compound & space group & functional & result \\
\hline
Zr₂RuRh & P4/mmm, No. 123 & r²SCAN & bulk modulus B0 183 GPa \\
Pb₃ZrF₁₀ & Cmcm, No. 63 & r²SCAN & mean Bader basin volume V_Bader of Pb 20.3 Å^3; mean Bader basin volume V_Bader of Zr 9.3 Å^3; mean Bader basin volume V_Bader of F 13.2 Å^3 \\
C₁₁H₇NO₂ & P-1, No. 2 & r2SCAN+rVV10 & mean Bader basin volume V_Bader of C 9.9 Å^3; mean Bader basin volume V_Bader of H 6.0 Å^3; mean Bader basin volume V_Bader of O 19.2 Å^3; mean Bader basin volume V_Bader of N 10.7 Å^3 \\
Fe₆IrPt₅ & Immm, No. 71 & r²SCAN & maximum integrated spin magnetization within an atomic sphere 3.33 μB; energy by which the best altermagnetic configuration is favored over the best non-altermagnetic one -108 meV per magnetic atom \\
Sr₂Sc₂Bi₂As & I4/mmm, No. 139 & r2SCAN+rVV10 & Drude plasma frequency 2.10 eV; √⟨v_F²⟩ 2.61 ×10⁵ m/s; ρ0λ product 33.6 ×10⁻¹⁶ Ω m²; lowest free-carrier plasma energy 0.96 eV; largest principal plasma frequency 2.49 eV; ρ × λ (best axis) 24.5 ×10⁻¹⁶ Ω m² \\
LiCN & Pnma, No. 62 & r²SCAN & mean Bader basin volume V_Bader of Li 3.5 Å^3; mean Bader basin volume V_Bader of C 19.0 Å^3; mean Bader basin volume V_Bader of N 22.6 Å^3 \\
Ca₆PbO₈ & Fm-3m, No. 225 & r²SCAN & r2SCAN band gap without spin-orbit coupling 2.48 eV \\
LiYO₂ & Pnma, No. 62 & r2SCAN shifted to the HSE06 gap & refractive index along the a axis at 589 nm 1.85; real part of the refractive index for E ∥ b at 589 nm 1.89; refractive index at 589 nm for light polarized along c 1.82 \\